Calculated properties

Calculations on BaAgSb in I4₁md, #109 with r2SCAN+rVV10 shifted to the HSE06 gap yield a refractive index at 589 nm (across c) of 5.05 and a refractive index at 589 nm (along c) of 4.92.